DFT results

NbCr2Si (No. 40) was studied in PBEsol, where its formation enthalpy equals -0.32 eV atom⁻¹.
Within PBEsol, Ba2SrNa (No. 99) (remark: doubtful) is found to have a bare c-axis plasma frequency ωp,c of 1.677 eV.